Calculated properties

Task: estimate the hybrid DFT (HSE06) result for the (10-10) surface of ScRu3Sn2 in P-3m1 (7.8 Å film).
Answer: calculated Eg 0.00 eV

Task: estimate the hybrid DFT (HSE06) result for rhombohedral Li₃VS₃Se in R3m, no. 160.
Answer: calculated Eg 2.86 eV

Task: estimate the hybrid DFT (HSE06) result for hexagonal YAgAl in P-6m2, no. 187.
Answer: calculated Eg 0.00 eV

Q: What does HSEsol give for a (0001)-oriented surface of hexagonal NpCl₃ in P6₃/m, no. 176 (8.4 Å thick film) (remark: doubtful)?
A: The calculated Eg is 3.28 eV.

Q: What does hybrid DFT (HSE06) give for a (11-20)-oriented surface of rhombohedral ScZrN₂ in R-3m, no. 166 (6.4 Å thick film)?
A: The calculated Eg is 0.00 eV.

Q: What does r2SCAN+SOC give for a (100)-oriented surface of tetragonal CaZrIr₂Al in I-4m2, no. 119 (8.4 Å thick film)?
A: The calculated Eg is 0.00 eV.

Q: What does PBEsol+D3 give for a (100)-oriented surface of monoclinic Al₆AsSb₅ in C2, no. 5 (19.3 Å thick film)?
A: The calculated Eg is 0.57 eV.

Task: estimate the HISS result for a (010)-oriented surface of orthorhombic Pt₄Pd₃ in Immm, no. 71 (5.9 Å thick film).
Answer: calculated Eg 0.00 eV